| Formula | Space group | Case | Theory | Remark | Average electron effective mass [m_0] | measured |
|---|---|---|---|---|---|---|
| HfTeH2 | R3m | - | HSE | - | 0.28 | - |
| KIBr2 | R-3m | - | GGA-PBEsol | - | 0.69 | - |
| BaGe3TeSe3 | Cm | - | GGA-PBEsol | - | 0.28 | - |
| Bi4S5Se | C2/m | - | r²SCAN | doubtful | 0.23 | - |
| Mg2HfGeO6 | R3 | - | GGA-PBEsol | - | 0.45 | - |
| InAl2Ga2Sb5 (indium aluminum gallium antimonide) | Imm2 | - | DFT-LDA | - | 0.04 | - |
| InGaSe2 | Imm2 | - | r2SCAN+D3(BJ) | - | 0.13 | - |
| Ca3ZnTa4N4O8 | P-42m | - | r²SCAN | doubtful | 0.38 | - |
| Al4AsPSb2 | C2 | - | r²SCAN | - | 0.32 | - |
| CsHgBrI2 | P2_1/m | - | r2SCAN+SOC | - | 0.54 | - |
| KNa3O2 (potassium sodium oxide) | Imma | - | GGA-PBEsol | - | 0.30 | - |
| B12SbP | R3m | - | GGA-PBEsol | - | 0.34 | - |
| NaGaSe2 (sodium gallium selenide) | I-42d | - | WC | - | 0.20 | - |
| SiC | P4_2/mnm | - | WC | - | 0.36 | SiC (phase not stated): electron mass = 0.6 m_e |
| InSiTe3 | P-31m | sheet, 2 layers | HSE06+D3 | - | 0.29 | - |
| W2Mo3S6Se4 | Cm | - | r2SCAN+D3(BJ) | doubtful | 0.68 | - |
| In2GaAlS6 (indium gallium aluminum sulfide) | C2/c | - | GGA-PBEsol | - | 0.28 | - |
| Mg2TaN3 (magnesium tantalum nitride) | C2/c | - | HSE | - | 0.57 | - |
| BaN3Cl | P2_1/m | - | PBEsol+D3 | - | 1.01 | - |
| BaSrCu2O3 (barium strontium copper oxide) | P-1 | - | GGA-PBEsol | - | 0.82 | - |
| Mg3Sc2SiO8 | Cm | - | GGA-PBEsol | - | 0.49 | - |
| PdGeS2Se | C2/m | - | r2SCAN+rVV10 | - | 0.40 | - |
| Ca2SnSiO6 | C2/m | - | HSE | - | 0.41 | - |
| CdZn4SSe4 | I-4m2 | - | HSE12 | - | 0.14 | - |
| SiGeBi2Te6 | P31m | - | r2SCAN+D3(BJ) | - | 0.21 | - |
| Cd2SnSe2S2 | P1 | - | r²SCAN | - | 0.18 | - |
| LiAgSb2O4 | Pm | - | SOGGA | - | 1.09 | - |
| MoTe2 (molybdenum telluride) | P-6m2 | nanosheet, 1-layer | LAK | - | 0.53 | - |
| Ag3BrI2 | Imm2 | - | r²SCAN | - | 0.22 | - |
| Ba3SrPo4 | Pm-3m | - | r²SCAN | - | 0.36 | - |
| CdBr2 (cadmium bromide) | R-3m | nanosheet, 1-layer | rVV10 | - | 0.36 | - |
| HgZn3Te4 (mercury zinc telluride) | Cm | - | r2SCAN+D3(BJ) | - | 0.08 | - |